DFT results

| compound | symmetry | system | functional | result |
|---|---|---|---|---|
| trigonal Al4 C1 N3 Zr8 | P-3m1 | lead replacing aluminum (site 2 of 2), substituted fraction x = 1/12 | DFT-r2SCAN | density of states within about 0.4 eV of the Fermi energy 0.365 states/eV per atom |
| orthorhombic Ga1 Mg1 Ni1 Ru1 | Pmmm | neutral interstitial hydrogen atom, supercell size: 32 atoms | DFT-r2SCAN | largest host-atom relaxation distance 0.117 angstrom |